DFT results

InMg2NaSe3S in Cm | PET-OMAD-S (machine-learned potential) | polycrystalline transverse sound velocity: 1.784 km/s | Debye temperature from elastic wave velocities: 199.4 K
aluminium niobate in P2/c | r2SCAN | polycrystalline transverse sound velocity: 4.355 km/s | Debye temperature from elastic wave velocities: 672.5 K
ZrLiNaF6 in P312 | PET-MAD-S 1.6 (machine-learned potential) | polycrystalline transverse sound velocity: 2.859 km/s | Debye temperature from elastic wave velocities: 410.0 K
K3Na6AsP2 in Immm | PET-OMat-S (machine-learned potential) | polycrystalline transverse sound velocity: 2.267 km/s | Debye temperature from elastic wave velocities: 258.2 K